Simulation summary

- 2H-SiC (space group P63mc), +1.5% shear strain between [0001] and [11-20]: PBEsol mean electron mass 0.35 electron masses [experimental value: unstrained SiC (alpha, wurtzite, P63mc): electron mass 0.6 m_e (300 K)]
- AlBAs2 (space group P-4m2), -1% biaxial strain in the (001) plane: PBE+D3(BJ) (remark: doubtful) mean electron mass 0.45 electron masses
- AlGaN$_2$ (space group R-3m), with the lattice vectors of ScGaN$_2$: LAK mean electron mass 0.30 electron masses
- wulfenite (PbMoO$_4$): LDA mean electron mass 0.88 electron masses
- zinc-blende GaP (space group F-43m): PBEsol mean electron mass 0.30 electron masses [experimental value: electron mass 0.254 m_e]
- rock-salt ZnO (space group Fm-3m), at 6 GPa: PBEsol mean electron mass 0.19 electron masses [experimental value: ZnO (phase not stated) at ambient pressure: electron mass 0.24 m_e (single crystal, bare mass, magnetic field perpendicular to c, cyclotron resonance)]
- InAlN$_2$ (space group R3m), with the lattice vectors of GaAlN$_2$: PBEsol mean electron mass 0.20 electron masses
- rock-salt BaS (space group Fm-3m), (001) in-plane biaxial strain of -1%: GLLB-SC (remark: doubtful) mean electron mass 0.45 electron masses
- c-BN, (111) in-plane biaxial strain of -1%: PW91 mean electron mass 0.39 electron masses
- Ca2PI (space group R-3m): TASK (remark: doubtful) mean electron mass 0.47 electron masses
- cubic perovskite KTaO$_3$, (001) in-plane biaxial strain of -3.6%: rSCAN mean electron mass 0.39 electron masses [experimental value: unstrained KTaO3 (perovskite, Pm-3m): electron mass 0.8 m_e (density-of-states, Seebeck coefficient)]
- GePbC$_2$ (space group P-4m2): PBEsol+D3(BJ) mean electron mass 0.08 electron masses
- InPS$_4$ (space group I-4): r2SCAN (remark: doubtful) mean electron mass 0.40 electron masses
- Sc$_2$InN$_3$ (space group I4/mmm), (001) in-plane biaxial strain of +0.75%: LDA (remark: doubtful) mean electron mass 0.29 electron masses
- GeSiC2 (space group P-6m2), -3% uniaxial strain along [1-100]: PBE+D3 (remark: doubtful) mean electron mass 0.50 electron masses
- In2AlN3 (space group P-3m1), +2.4% uniaxial strain along [0001], other dimensions held: GLLB-SC mean electron mass 0.15 electron masses
- zinc-blende AgI: GFN1-xTB (tight binding) mean electron mass 0.34 electron masses [experimental value: AgI (phase not stated): electron mass 0.53 m_e (weighted average over directions)]
- Zn$_2$STe (space group R3m), uniaxial strain ∥ [0001]: -0.5%: PBEsol (remark: doubtful: the gap is so narrow that the bands may be inverted) mean electron mass 0.11 electron masses
- BeZnS2 (space group P3m1), +2% uniaxial strain along [0001], other dimensions held: LDA mean electron mass 0.48 electron masses
- antifluorite K$_2$Te: PBEsol mean electron mass 0.29 electron masses
- HfPtSi (space group F-43m): LDA mean electron mass 1.05 electron masses
- ScGaAlN$_3$ (space group I4mm), +1.5% [110]/[001] shear strain: LDA (remark: doubtful) mean electron mass 0.24 electron masses
- ScAlN2 (space group P4/mmm), +3.6% uniaxial strain along [110], other dimensions held: WC mean electron mass 0.24 electron masses
- YAlN$_2$ (space group P4/nmm): r2SCAN (remark: doubtful) mean electron mass 0.28 electron masses